Calculated properties

## α-quartz silicon(IV) oxide (space group No. 154), H–C defect pair (H(i)–C(Si)), in the q = +1 charge state
r2SCAN meta-GGA results
remark: such values missed their lab check
initial-state shift in O 1s core-electron binding energy (ΔCEBE) from its perfect-crystal value, for a single atom 1.2 Å from the defect center: 0.78 eV
initial-state shift in O 1s core-electron binding energy (ΔCEBE) from its perfect-crystal value, for a single atom 1.6 Å from the defect center: 3.08 eV
initial-state shift in O 1s core-electron binding energy (ΔCEBE) from its perfect-crystal value, for a single atom 2.0 Å from the defect center: 2.96 eV
initial-state shift in O 1s core-electron binding energy (ΔCEBE) from its perfect-crystal value, for a single atom 2.2 Å from the defect center: 2.95 eV
initial-state shift in Si 2p core-electron binding energy (ΔCEBE) from its perfect-crystal value, for a single atom 2.8 Å from the defect center: 0.51 eV
initial-state shift in Si 2p core-electron binding energy (ΔCEBE) from its perfect-crystal value, for a single atom 2.9 Å from the defect center: 1.55 eV

## alpha-Al2O3 (space group R-3c), vacancy of O, charge +2
r2SCAN meta-GGA results
remark: such values missed their lab check
initial-state shift in O 1s core-electron binding energy (ΔCEBE) from its perfect-crystal value, for a single atom 2.9 Å from the defect center: 0.86 eV

## monoclinic hafnium(IV) oxide, substitutional S impurity at the O site (SO), q = +2, 3-fold coordinated O site, host O–Hf bond lengths 2.04–2.14 Å
r2SCAN meta-GGA results
remark: such values missed their lab check
initial-state shift in O 1s core-electron binding energy (ΔCEBE) from its perfect-crystal value, for a single atom 3.0 Å from the defect center: 0.37 eV
initial-state shift in O 1s core-electron binding energy (ΔCEBE) from its perfect-crystal value, for a single atom 3.3 Å from the defect center: 0.28 eV
initial-state O 1s BE shift vs. the perfect crystal (avg. of 2 atoms, 3.4 Å from defect center): 0.40 eV
initial-state shift in O 1s core-electron binding energy (ΔCEBE) from its perfect-crystal value, for a single atom 3.8 Å from the defect center: 0.57 eV
initial-state shift in O 1s core-electron binding energy (ΔCEBE) from its perfect-crystal value, for a single atom 4.0 Å from the defect center: 0.61 eV
initial-state shift in O 1s core-electron binding energy (ΔCEBE) from its perfect-crystal value, for a single atom 4.1 Å from the defect center: 0.73 eV